Computed values

We ran r2SCAN+rVV10 on a free-standing (101) film of 8 cation layers cut from polar orthorhombic (Pca21) Hf0.5Zr0.5O2 (polar axis c, Hf and Zr in alternate planes, in-plane lattice relaxed, with areas as cut, with 1 × (OH⁻ added on the positive face and H⁺ added on the negative face) per 37 Å² cell) (remark: not checked against measurements) and found that its surface energy (mean of both faces, relative to the crystal and free H2O at 0 K) is 1.38 J/m², its energy relative to the bulk monoclinic (P21/c) phase and free H2O at 0 K is 433.8 meV per cation and its energy of the crystal that it was cut from relative to the bulk monoclinic (P21/c) phase is 38.7 meV per cation. When an unsupported (100) nanosheet comprising 6 cationic layers of antipolar Pbca-HfO2 (bare surfaces, 2 × 1 lateral supercell, indices for lattice parameters 10.0, 5.2 and 5.0 Å) is calculated with HSE06 on r2SCAN+rVV10 geometries (remark: not checked against measurements), the surface energy (mean of both faces) is 1.75 J/m², the energy relative to the bulk monoclinic (P21/c) phase is 538.0 meV per cation, the energy of the crystal that it was cut from relative to the bulk monoclinic (P21/c) phase is 57.8 meV per cation and the magnitude of the difference between its faces' vacuum levels is 0.00 eV. We ran r2SCAN on r2SCAN+rVV10 geometries on an unsupported 6-cation-layer ZrO2 (001) slab cleaved from the monoclinic P21/c phase (O → 2 F substitution, 2 per 27 Å² on each side) (remark: not checked against measurements) and found that its surface energy (mean of both faces, relative to the crystal and free HF and H2O at 0 K) is -1.10 J/m², its energy relative to the bulk monoclinic (P21/c) phase and free HF and H2O at 0 K is -306.6 meV per cation, its energy change from the bare film (per O replaced by 2 F, taking up HF and giving off H2O, negative if favorable) is -2.243 eV and its magnitude of the difference between its faces' vacuum levels is 0.00 eV. We ran PBEsol on r2SCAN+rVV10 geometries on a free-standing (111) film of 4 cation layers cut from brookite (Pbca) TiO2 (indexed on a 9.2 × 5.4 × 5.1 Å cell, bare) (remark: not checked against measurements) and found that its surface energy (mean of both faces) is 0.89 J/m² and its magnitude of the difference between its faces' vacuum levels is 0.00 eV.